Simulation summary

Formula & Symmetry & Functional & Remark & net magnetic moment μ [μB per atom] \\
\hline
TaSrF₇ & P2₁/m, no. 11 & r2SCAN0 & - & 0.00 \\
ScZnCsS₃ & Cmcm, no. 63 & r2SCAN meta-GGA & - & 0.00 \\
Mo₂Ba₃O₇ & I4/mmm, no. 139 & r2SCAN+U & the magnetic order is undecided & 0.00 \\
Sc2Zn3 & I4/mmm & r2SCAN meta-GGA & - & 0.00 \\
hexagonal ReB2 & P63/mmc & rev-vdW-DF2 & - & 0.00 \\
AgReO4 & I41/a & r2SCAN+rVV10 & - & 0.00 \\
AuIrBa₂ & P-3m1, no. 164 & r2SCAN meta-GGA & - & 0.00 \\
Au3Al & Pmmn & r2SCAN meta-GGA & - & 0.00 \\
CdLu₂Se₄ & Fd-3m, no. 227 & r2SCAN meta-GGA & - & 0.00 \\
CuCrTiSe4 & Imma & r2SCAN meta-GGA & - & 0.00 \\
α′H-dicalcium silicate & Pnma, no. 62 & r2SCAN0 & - & 0.00 \\
Sn₃Zr₁₀Sb₃ & P-62m, no. 189 & r2SCAN meta-GGA & - & 0.00 \\
Co₂YSi₂ & I4/mmm, no. 139 & r2SCAN meta-GGA & - & 0.00 \\
ordered Cu₂Sn₀.₅Ge₀.₅ & Cmcm, no. 63 & DFT (PBEsol) & - & 0.00 \\
Li3ZnF6 & R3 & vdW-DF-cx & the magnetic order is undecided & 0.10 \\
CuZn2AlSe4 & I-4 & r2SCAN meta-GGA & - & 0.00 \\